Compound, Case, Method, F-H distance in the transition state (breaking bond) [Å], Magnitude of the transition state's imaginary frequency (rigid slab) [cm-1], Net Bader charge on the adsorbate in the transition state [e], Zero-point correction to the forward barrier [eV]
the reaction HF* → F* + H* on Ru(0001) precovered with 11.8 F per nm², 1.02 nm² cell, rev-vdW-DF2, 1.44, 740, -0.32, -0.13